First-principles data

Pd₂Y₅Er₂Te₂ in Imm2, orthorhombic | r2SCAN meta-GGA | rms displacement of Pd along the a axis at 298 K: 0.092 Å | RMS atomic displacement (Pd, b axis, 298 K): 0.111 Å | 298 K rms displacement ⟨u_c²⟩^(1/2) of palladium atoms: 0.150 Å | rms displacement of Te along the a axis at 298 K: 0.090 Å | RMS atomic displacement (Te, b axis, 298 K): 0.087 Å | 298 K rms displacement ⟨u_c²⟩^(1/2) of tellurium atoms: 0.095 Å
InNiAg₂F₈ in P2/m, monoclinic | r²SCAN+U | rms displacement of Ag along the a axis at 298 K: 0.131 Å | RMS atomic displacement (Ag, b axis, 298 K): 0.113 Å | 298 K rms displacement ⟨u_c²⟩^(1/2) of silver atoms: 0.124 Å | rms displacement of Ni along the a axis at 298 K: 0.118 Å | RMS atomic displacement (Ni, b axis, 298 K): 0.090 Å | 298 K rms displacement ⟨u_c²⟩^(1/2) of nickel atoms: 0.114 Å
VTi₂O₅ in C2/c, monoclinic | r²SCAN+U | rms displacement of O along the a axis at 298 K: 0.075 Å | RMS atomic displacement (O, b axis, 298 K): 0.071 Å | 298 K rms displacement ⟨u_c²⟩^(1/2) of oxygen atoms: 0.075 Å
Na₂HPO₄ in P2₁/c, monoclinic | r2SCAN meta-GGA | rms displacement of P along the a axis at 298 K: 0.093 Å | RMS atomic displacement (P, b axis, 298 K): 0.088 Å | 298 K rms displacement ⟨u_c²⟩^(1/2) of phosphorus atoms: 0.091 Å | rms displacement of O along the a axis at 298 K: 0.125 Å | RMS atomic displacement (O, b axis, 298 K): 0.114 Å | 298 K rms displacement ⟨u_c²⟩^(1/2) of oxygen atoms: 0.123 Å
Sn₃Mg₂O₈ in C2/m, monoclinic | r2SCAN meta-GGA | rms displacement of Mg along the a axis at 298 K: 0.078 Å | RMS atomic displacement (Mg, b axis, 298 K): 0.080 Å | 298 K rms displacement ⟨u_c²⟩^(1/2) of magnesium atoms: 0.082 Å | rms displacement of Sn along the a axis at 298 K: 0.076 Å | RMS atomic displacement (Sn, b axis, 298 K): 0.061 Å | 298 K rms displacement ⟨u_c²⟩^(1/2) of tin atoms: 0.058 Å
CrFeP in Pnma | r2SCAN meta-GGA | rms displacement of Cr along the a axis at 298 K: 0.062 Å | RMS atomic displacement (Cr, b axis, 298 K): 0.062 Å | 298 K rms displacement ⟨u_c²⟩^(1/2) of chromium atoms: 0.058 Å | rms displacement of Fe along the a axis at 298 K: 0.052 Å | RMS atomic displacement (Fe, b axis, 298 K): 0.051 Å | 298 K rms displacement ⟨u_c²⟩^(1/2) of iron atoms: 0.051 Å
CrNb₃P₆O₂₄ in R3, rhombohedral | r²SCAN+U | 298 K rms displacement ⟨u_c²⟩^(1/2) of oxygen atoms: 0.114 Å | r.m.s. amplitude of thermal vibration of O transverse to the c-axis at T = 298 K: 0.110 Å
BaSn2VF8 in P-1 | r²SCAN+U | rms displacement of V along the a axis at 298 K: 0.107 Å | RMS atomic displacement (V, b axis, 298 K): 0.098 Å | 298 K rms displacement ⟨u_c²⟩^(1/2) of vanadium atoms: 0.094 Å | rms displacement of F along the a axis at 298 K: 0.156 Å | RMS atomic displacement (F, b axis, 298 K): 0.130 Å | 298 K rms displacement ⟨u_c²⟩^(1/2) of fluorine atoms: 0.133 Å
ZnHgMg₂Se₄ in I4̄2m, tetragonal | r²SCAN+rVV10 | 298 K rms displacement ⟨u_c²⟩^(1/2) of selenium atoms: 0.116 Å | r.m.s. amplitude of thermal vibration of Se transverse to the c-axis at T = 298 K: 0.117 Å
LiMn₃H₆Se₈O₂₄ in R3̄, rhombohedral | r²SCAN+U | 298 K rms displacement ⟨u_c²⟩^(1/2) of selenium atoms: 0.109 Å | r.m.s. amplitude of thermal vibration of Se transverse to the c-axis at T = 298 K: 0.102 Å | 298 K rms displacement ⟨u_c²⟩^(1/2) of oxygen atoms: 0.136 Å | r.m.s. amplitude of thermal vibration of O transverse to the c-axis at T = 298 K: 0.125 Å
Zr3NiO in Cmcm | r2SCAN meta-GGA | rms displacement of Zr along the a axis at 298 K: 0.066 Å | RMS atomic displacement (Zr, b axis, 298 K): 0.072 Å | 298 K rms displacement ⟨u_c²⟩^(1/2) of zirconium atoms: 0.068 Å | rms displacement of Ni along the a axis at 298 K: 0.114 Å | RMS atomic displacement (Ni, b axis, 298 K): 0.078 Å | 298 K rms displacement ⟨u_c²⟩^(1/2) of nickel atoms: 0.083 Å
In₂Ca₅P₆ in Pbam, orthorhombic | r2SCAN meta-GGA | rms displacement of Ca along the a axis at 298 K: 0.096 Å | RMS atomic displacement (Ca, b axis, 298 K): 0.095 Å | 298 K rms displacement ⟨u_c²⟩^(1/2) of calcium atoms: 0.106 Å | rms displacement of In along the a axis at 298 K: 0.095 Å | RMS atomic displacement (In, b axis, 298 K): 0.098 Å | 298 K rms displacement ⟨u_c²⟩^(1/2) of indium atoms: 0.086 Å
PbCa₂Si₃O₉ in P1̄, triclinic | r2SCAN meta-GGA | rms displacement of Ca along the a axis at 298 K: 0.088 Å | RMS atomic displacement (Ca, b axis, 298 K): 0.093 Å | 298 K rms displacement ⟨u_c²⟩^(1/2) of calcium atoms: 0.090 Å | rms displacement of Pb along the a axis at 298 K: 0.099 Å | RMS atomic displacement (Pb, b axis, 298 K): 0.108 Å | 298 K rms displacement ⟨u_c²⟩^(1/2) of lead atoms: 0.082 Å
AgLi₂SbS₄ in I4̄, tetragonal | r2SCAN meta-GGA | 298 K rms displacement ⟨u_c²⟩^(1/2) of lithium atoms: 0.165 Å | r.m.s. amplitude of thermal vibration of Li transverse to the c-axis at T = 298 K: 0.161 Å | 298 K rms displacement ⟨u_c²⟩^(1/2) of silver atoms: 0.166 Å | r.m.s. amplitude of thermal vibration of Ag transverse to the c-axis at T = 298 K: 0.182 Å | 298 K rms displacement ⟨u_c²⟩^(1/2) of antimony atoms: 0.109 Å | r.m.s. amplitude of thermal vibration of Sb transverse to the c-axis at T = 298 K: 0.113 Å
Re₂LuBa₄O₁₂ in R3̄m, rhombohedral | r2SCAN meta-GGA | 298 K rms displacement ⟨u_c²⟩^(1/2) of oxygen atoms: 0.095 Å | r.m.s. amplitude of thermal vibration of O transverse to the c-axis at T = 298 K: 0.097 Å
orthorhombic CdKF₃ | r2SCAN meta-GGA | rms displacement of K along the a axis at 298 K: 0.147 Å | RMS atomic displacement (K, b axis, 298 K): 0.151 Å | 298 K rms displacement ⟨u_c²⟩^(1/2) of potassium atoms: 0.151 Å | rms displacement of Cd along the a axis at 298 K: 0.095 Å | RMS atomic displacement (Cd, b axis, 298 K): 0.098 Å | 298 K rms displacement ⟨u_c²⟩^(1/2) of cadmium atoms: 0.099 Å
AgYP₂Se₆ in P3̄1c, trigonal | r²SCAN+rVV10 | 298 K rms displacement ⟨u_c²⟩^(1/2) of selenium atoms: 0.147 Å | r.m.s. amplitude of thermal vibration of Se transverse to the c-axis at T = 298 K: 0.133 Å
Ba2CoSbO6 in I4/mmm | r²SCAN+U | 298 K rms displacement ⟨u_c²⟩^(1/2) of oxygen atoms: 0.081 Å | r.m.s. amplitude of thermal vibration of O transverse to the c-axis at T = 298 K: 0.083 Å
Al2TeSe2 in I41md | r²SCAN+rVV10 | 298 K rms displacement ⟨u_c²⟩^(1/2) of aluminum atoms: 0.114 Å | r.m.s. amplitude of thermal vibration of Al transverse to the c-axis at T = 298 K: 0.113 Å | 298 K rms displacement ⟨u_c²⟩^(1/2) of tellurium atoms: 0.122 Å | r.m.s. amplitude of thermal vibration of Te transverse to the c-axis at T = 298 K: 0.148 Å | 298 K rms displacement ⟨u_c²⟩^(1/2) of selenium atoms: 0.110 Å | r.m.s. amplitude of thermal vibration of Se transverse to the c-axis at T = 298 K: 0.110 Å
h-BN in P6₃/mmc, hexagonal | r²SCAN+rVV10 | 298 K rms displacement ⟨u_c²⟩^(1/2) of boron atoms: 0.119 Å | r.m.s. amplitude of thermal vibration of B transverse to the c-axis at T = 298 K: 0.052 Å | 298 K rms displacement ⟨u_c²⟩^(1/2) of nitrogen atoms: 0.130 Å | r.m.s. amplitude of thermal vibration of N transverse to the c-axis at T = 298 K: 0.049 Å
W3MoSe6S2 in P3m1 | r²SCAN+rVV10 | 298 K rms displacement ⟨u_c²⟩^(1/2) of sulfur atoms: 0.070 Å | r.m.s. amplitude of thermal vibration of S transverse to the c-axis at T = 298 K: 0.074 Å
BiSbS3 in Pnma | r²SCAN+rVV10 | rms displacement of S along the a axis at 298 K: 0.111 Å | RMS atomic displacement (S, b axis, 298 K): 0.110 Å | 298 K rms displacement ⟨u_c²⟩^(1/2) of sulfur atoms: 0.110 Å
LaSiO₃F in P6̄2c, hexagonal | r2SCAN meta-GGA | 298 K rms displacement ⟨u_c²⟩^(1/2) of lanthanum atoms: 0.084 Å | r.m.s. amplitude of thermal vibration of La transverse to the c-axis at T = 298 K: 0.074 Å | 298 K rms displacement ⟨u_c²⟩^(1/2) of silicon atoms: 0.064 Å | r.m.s. amplitude of thermal vibration of Si transverse to the c-axis at T = 298 K: 0.070 Å | 298 K rms displacement ⟨u_c²⟩^(1/2) of oxygen atoms: 0.094 Å | r.m.s. amplitude of thermal vibration of O transverse to the c-axis at T = 298 K: 0.095 Å
Ni₂LaAsN in Cmcm, orthorhombic | r2SCAN meta-GGA | rms displacement of As along the a axis at 298 K: 0.066 Å | RMS atomic displacement (As, b axis, 298 K): 0.065 Å | 298 K rms displacement ⟨u_c²⟩^(1/2) of arsenic atoms: 0.070 Å | rms displacement of N along the a axis at 298 K: 0.089 Å | RMS atomic displacement (N, b axis, 298 K): 0.071 Å | 298 K rms displacement ⟨u_c²⟩^(1/2) of nitrogen atoms: 0.085 Å